DFT results

Task: estimate the r2SCAN result for indium replacing zinc (InZn) (site 2 of 2) in tetragonal BeZn4S5 (I-4m2) (1-in-20 replacement).
Answer: energy of substitution 2.27 eV

Task: estimate the PET-OMat-S (machine-learned potential) result for bismuth replacing germanium (BiGe) in rhombohedral Ca4Ag3Ge (R-3m) (1-in-4 replacement).
Answer: energy of substitution -0.30 eV

Task: estimate the PBEsol result for calcium replacing strontium (CaSr) (site 2 of 2) in rhombohedral Sr2CuSi (R3m) (1-in-26 replacement).
Answer: energy of substitution -0.07 eV

Q: What does rev-vdW-DF2 give for Ni substituting for Si in CdI2-type SiS2 (P-3m1) (1 in 9)?
A: The energy of substitution is 0.60 eV.

Task: estimate the PET-OMAD-S (machine-learned potential) result for sulfur replacing tellurium (STe) in tetragonal CuInSiTe4 (I-4) (1-in-20 replacement).
Answer: energy of substitution -0.65 eV

Q: What does BLYP give for La substituting for Zr in ZrW2O8 (Pmn21) (1 in 4) (remark: doubtful: it includes the strain energy of another functional's geometry)?
A: The energy of substitution is 2.52 eV.

Task: estimate the LDA result for indium replacing magnesium (InMg) (2-fold site) in orthorhombic BaMg5Au2 (Immm) (1-in-20 replacement) (remark: doubtful: it includes the strain energy of another functional's geometry).
Answer: energy of substitution -0.21 eV

Q: What does LDA give for indium replacing silicon (InSi) (site 12 of 14) in rhombohedral ordered Ge0.125Si0.875 (R3m) (1-in-42 replacement) (remark: doubtful: it includes the strain energy of another functional's geometry)?
A: The energy of substitution is 1.22 eV.

Task: estimate the HSE06 result for Zr substituting for Y (site 1 of 3) in Y7Rh3 (P63mc) (1 in 28).
Answer: energy of substitution 0.44 eV

Task: estimate the PBEsol result for Se substituting for Br in LiBr (P42/mnm) (1 in 16).
Answer: energy of substitution 2.98 eV

Q: What does PBEsol give for niobium replacing manganese (NbMn) in rock-salt MnN (Fm-3m) (1-in-16 replacement) (remark: not the ground state)?
A: The energy of substitution is -1.71 eV.

Q: What does HSE06 give for lead replacing aluminum (PbAl) in rhombohedral ordered Sc0.25In0.5Al0.25N (R3m) (1-in-4 replacement) (remark: doubtful: it includes the strain energy of another functional's geometry)?
A: The energy of substitution is 6.37 eV.

Task: estimate the r2SCAN+D3(BJ) result for germanium replacing gallium (GeGa) in trigonal BiGaTeO6 (P312) (1-in-6 replacement).
Answer: energy of substitution 2.40 eV

Task: estimate the r2SCAN+rVV10 result for tantalum replacing tungsten (TaW) (site 1 of 2) in triclinic NbW2MoS8 (P1) (1-in-6 replacement).
Answer: energy of substitution -0.75 eV

Task: estimate the r2SCAN result for indium replacing gold (InAu) (site 1 of 2) in tetragonal Au3Ag (I4/mmm) (1-in-24 replacement).
Answer: energy of substitution -0.44 eV

Task: estimate the MACE-MPA-0 (machine-learned potential) result for zirconium replacing titanium (Zr_Ti) in tetragonal TiV5W2 (I4/mmm) (1-in-4 replacement).
Answer: energy of substitution 0.81 eV

Q: What does SevenNet-0 (machine-learned potential) give for zinc replacing nickel (ZnNi) in trigonal TiNiAl2 (P3m1) (1-in-9 replacement)?
A: The energy of substitution is 0.80 eV.

Q: What does HSE06 give for rhenium replacing tellurium (ReTe) (3-fold site) in rhombohedral GeAs2Te4 (R-3m) (1-in-16 replacement) (remark: doubtful: it includes the strain energy of another functional's geometry)?
A: The energy of substitution is 1.49 eV.

Q: What does HSE06 give for sulfur replacing oxygen (SO) (site 1 of 3) in orthorhombic WO3 (Pbcm) (1-in-24 replacement)?
A: The energy of substitution is 3.92 eV.

Q: What does PET-OMat-S (machine-learned potential) give for titanium replacing zirconium (TiZr) in tetragonal ordered Hf0.5Zr0.5Ir2Zn (P4/mmm) (1-in-4 replacement)?
A: The energy of substitution is -0.04 eV.

Q: What does r2SCAN give for selenium replacing chlorine (SeCl) in rhombohedral RbNbCl6 (R-3m) (1-in-24 replacement) (remark: doubtful: it includes the strain energy of another functional's geometry)?
A: The energy of substitution is 2.50 eV.

Task: estimate the HSE06 result for Cd substituting for W (14-fold site) in W (Pm-3n) (1 in 32).
Answer: energy of substitution 3.06 eV

Task: estimate the r2SCAN+D3(BJ) result for titanium replacing niobium (Ti_Nb) in monoclinic NbVO5 (C2/m) (1-in-6 replacement).
Answer: energy of substitution 1.60 eV

Task: estimate the r2SCAN+D3(BJ) result for chlorine replacing oxygen (ClO) (site 8 of 9) in monoclinic Al2O3 (Pm) (1-in-18 replacement).
Answer: energy of substitution 5.24 eV